{"compound": "Ba3Be4Si4B4O21", "space_group": "#4", "method": "r²SCAN", "E_form [eV atom⁻¹]": -3.03}
{"compound": "Cu2Hg2AsI3", "space_group": "#115", "method": "r²SCAN", "E_form [eV atom⁻¹]": -0.15}
{"compound": "Sc2HfC2O", "space_group": "#164", "method": "r²SCAN", "E_form [eV atom⁻¹]": -1.78}
{"compound": "K3Cu3SeS2", "space_group": "Cmcm", "method": "r2SCAN+rVV10", "E_form [eV atom⁻¹]": -0.83}
{"compound": "La2TaNbO8", "space_group": "#8", "method": "r²SCAN", "E_form [eV atom⁻¹]": -3.45}
{"compound": "CdInTe2", "space_group": "R-3m", "method": "r²SCAN", "E_form [eV atom⁻¹]": -0.43}
{"compound": "CuGa2Al2", "space_group": "#139", "method": "vdW-DF-cx", "E_form [eV atom⁻¹]": -0.01}
{"compound": "Tb2Ni6CdAl8Si", "space_group": "Cmmm", "method": "r²SCAN", "E_form [eV atom⁻¹]": -0.62}
{"compound": "SrZnOTe", "space_group": "#156", "method": "r²SCAN", "E_form [eV atom⁻¹]": -1.80}
{"compound": "LiFeInWO6", "space_group": "#1", "method": "r2SCAN+U", "E_form [eV atom⁻¹]": -2.02}
{"compound": "DyLu3Hg4", "space_group": "#229", "method": "GGA-PBEsol", "E_form [eV atom⁻¹]": -0.55}
{"compound": "lithium hydride (LiH)", "space_group": "#194", "experimental value": "LiH (rock-salt, Fm-3m): formation enthalpy -21.61 kcal/mol (298 K)", "method": "r²SCAN", "E_form [eV atom⁻¹]": -0.45}
{"compound": "Hg6GeTe4S4", "space_group": "#216", "method": "r2SCAN+rVV10", "E_form [eV atom⁻¹]": -0.16}
{"compound": "ScSe2", "space_group": "C2/m", "method": "r2SCAN0", "E_form [eV atom⁻¹]": -1.70}
{"compound": "ThMgAsN", "space_group": "#166", "method": "r²SCAN", "E_form [eV atom⁻¹]": -1.49}
{"compound": "HgAl2SiAs4", "space_group": "#121", "method": "HSE", "E_form [eV atom⁻¹]": -0.34}
{"compound": "Sc2Tc3Ni", "space_group": "#166", "method": "r²SCAN", "E_form [eV atom⁻¹]": -0.35}
{"compound": "orthorhombic germanium monosulfide", "space_group": "#62", "experimental value": "formation enthalpy -69 kJ/mol (orthorhombic)", "method": "r²SCAN", "E_form [eV atom⁻¹]": -0.26}
{"compound": "KIn3Se4", "space_group": "#97", "method": "r2SCAN+rVV10", "E_form [eV atom⁻¹]": -0.83}
{"compound": "BaNd3CuTe4", "space_group": "#160", "method": "r²SCAN", "E_form [eV atom⁻¹]": -1.37}
{"compound": "LiTi4Ru6SnSb3", "space_group": "R3m", "method": "r2SCAN+rVV10", "E_form [eV atom⁻¹]": -0.61}
{"compound": "ordered Ge0.25Si0.75", "space_group": "#166", "method": "r²SCAN", "E_form [eV atom⁻¹]": 0.01}
{"compound": "Th3As4", "space_group": "#129", "method": "HSE", "E_form [eV atom⁻¹]": -1.44}
{"compound": "Ca2GeTeO7", "space_group": "Imma", "method": "HSE", "E_form [eV atom⁻¹]": -2.10}